Computed values

1. Nb₂CoAl₃, (101̄0)-cut slab, ca. 13 Å thick, in the ordered crystal's own setting: GGA-PBEsol density of states N(E) averaged over approximately E_F ± 0.2 eV 0.638 states/eV per atom
2. (1 0 1)-oriented Ir₂PdGa₃ surface [P4/mmm, No. 123], t_film = 5.6 Å: GGA-PBEsol density of states N(E) averaged over approximately E_F ± 0.2 eV 0.477 states/eV per atom
3. (1 0 1)-oriented ordered Sr₂.₅Ca₀.₅Zn₂ surface [P4/mmm, No. 123], t_film = 11.3 Å: r²SCAN density of states N(E) averaged over approximately E_F ± 0.2 eV 0.878 states/eV per atom
4. (1 0 0)-oriented MgPt₅Pd₂ surface [I4/mmm, No. 139], t_film = 7.8 Å: HSE12 (remark: doubtful: the k-mesh, or the interpolation on it, may be too coarse) density of states N(E) averaged over approximately E_F ± 0.2 eV 0.373 states/eV per atom
5. (101̄0)-oriented Sc₆IrAs₂ surface [P6̄2m, No. 189], t_film = 6.3 Å: HSE12s density of states N(E) averaged over approximately E_F ± 0.2 eV 0.713 states/eV per atom
6. YCoAl₂, (001)-cut slab, roughly 14 angstroms thick: r²SCAN density of states N(E) averaged over approximately E_F ± 0.2 eV 0.598 states/eV per atom
7. (1 1 0)-oriented Nb₄VIr₅ surface [P4/mmm, No. 123], t_film = 8.0 Å: HISS density of states N(E) averaged over approximately E_F ± 0.2 eV 0.751 states/eV per atom
8. Ti₂CO [I4₁/amd, No. 141]: r²SCAN density of states N(E) averaged over approximately E_F ± 0.2 eV 0.372 states/eV per atom
9. Sc₃HfPd₄ [R3̄m, No. 166]: r²SCAN+SOC density of states N(E) averaged over approximately E_F ± 0.2 eV 0.654 states/eV per atom
10. PrAgPb [P63mc]: GGA-PBEsol (remark: not the ground state) density of states N(E) averaged over approximately E_F ± 0.2 eV 2.632 states/eV per atom, spin polarisation near the Fermi level 92.58 %, maximum site-projected spin moment 2.118 Bohr magnetons
11. W₄B₃, (010)-cut slab, roughly 8 angstroms thick: vdW-DF3-opt1 density of states N(E) averaged over approximately E_F ± 0.2 eV 0.575 states/eV per atom
12. LaNi3Zn2, (110) film, about 12 Å thick (on the ordered crystal's own axes), with Co for the outermost Ni: HSE density of states N(E) averaged over approximately E_F ± 0.2 eV 0.349 states/eV per atom, spin polarisation near the Fermi level -8.83 %, maximum site-projected spin moment 1.868 Bohr magnetons
13. Ti2Co2Cu [P4/mbm], (100) surface, 13.3 Å film: GGA-PBEsol density of states N(E) averaged over approximately E_F ± 0.2 eV 0.901 states/eV per atom
14. TbTiSi [P4/nmm], (100) surface, 6.0 Å film: GGA-PBEsol density of states N(E) averaged over approximately E_F ± 0.2 eV 3.224 states/eV per atom, spin polarisation near the Fermi level -69.29 %, maximum site-projected spin moment 5.994 Bohr magnetons
15. MgZrRh [P4/nmm, No. 129]: LDA density of states N(E) averaged over approximately E_F ± 0.2 eV 0.555 states/eV per atom
16. (1 0 0)-oriented AuAg₅Zn₆ surface [C2/m, No. 12], t_film = 20.3 Å: HSE density of states N(E) averaged over approximately E_F ± 0.2 eV 0.249 states/eV per atom
17. AuCrTe2 [R-3m], (11-20) surface, 3.9 Å film: AM05 density of states N(E) averaged over approximately E_F ± 0.2 eV 0.435 states/eV per atom, spin polarisation near the Fermi level 100 %, maximum site-projected spin moment 3.274 Bohr magnetons
18. Cr3Pd7 [C2/m]: r²SCAN (remark: not the ground state) density of states N(E) averaged over approximately E_F ± 0.2 eV 0.975 states/eV per atom, spin polarisation near the Fermi level 68.18 %, maximum site-projected spin moment 3.519 Bohr magnetons
19. CrB-type ScSi [Cmcm], (100) surface, 7.9 Å film: r²SCAN density of states N(E) averaged over approximately E_F ± 0.2 eV 0.843 states/eV per atom
20. (0 1 0)-oriented V₅Si surface [Cmmm, No. 65], t_film = 18.3 Å: r²SCAN+D3(BJ)-ATM density of states N(E) averaged over approximately E_F ± 0.2 eV 0.961 states/eV per atom
21. Zr₄PtGa [I422, No. 97]: HSE density of states N(E) averaged over approximately E_F ± 0.2 eV 0.822 states/eV per atom
22. (0 1 0)-oriented La₃Ni₄Si₂ surface [C2/m, No. 12], t_film = 8.0 Å: LDA density of states N(E) averaged over approximately E_F ± 0.2 eV 0.883 states/eV per atom
23. (1 0 0)-oriented Nb₆MoCr surface [I4/mmm, No. 139], t_film = 11.3 Å: r²SCAN (remark: doubtful: the cells may be in different spin or electronic states, so their differences needn't come from the stated change) density of states N(E) averaged over approximately E_F ± 0.2 eV 1.078 states/eV per atom
24. (112̄0)-oriented Zr₃NbGa₂C₂ surface [P3m1, No. 156], t_film = 4.9 Å: r²SCAN density of states N(E) averaged over approximately E_F ± 0.2 eV 0.628 states/eV per atom
25. (1 0 0)-oriented CaAuCuGe₂ surface [I4̄m2, No. 119], t_film = 10.6 Å: r²SCAN density of states N(E) averaged over approximately E_F ± 0.2 eV 0.417 states/eV per atom
26. (1 0 1)-oriented Ti₃MoCu₂ surface [P4/mmm, No. 123], t_film = 11.8 Å: vdW-DF3-opt1 density of states N(E) averaged over approximately E_F ± 0.2 eV 1.288 states/eV per atom
27. (101̄0)-oriented TiNb₂Mo₄Al surface [R3̄m, No. 166], t_film = 3.9 Å: GGA-PBEsol density of states N(E) averaged over approximately E_F ± 0.2 eV 1.146 states/eV per atom
28. IrPd2Sn4, (10-11) film, about 11 Å thick (on the ordered crystal's own axes), with Pb for the outermost Sn: LDA density of states N(E) averaged over approximately E_F ± 0.2 eV 0.486 states/eV per atom
29. (1 0 0)-oriented YGe surface [Pnma, No. 62], t_film = 7.9 Å: HSEsol density of states N(E) averaged over approximately E_F ± 0.2 eV 0.569 states/eV per atom
30. (1 0 0)-oriented VPd₂ surface [Immm, No. 71], t_film = 9.4 Å: HSE density of states N(E) averaged over approximately E_F ± 0.2 eV 0.699 states/eV per atom
31. Ti₄CuSi₄ [C2/m, No. 12]: HSE density of states N(E) averaged over approximately E_F ± 0.2 eV 0.336 states/eV per atom
32. Pt8PdAl2 [C2/m], (001) surface, 5.9 Å film: r²SCAN density of states N(E) averaged over approximately E_F ± 0.2 eV 0.745 states/eV per atom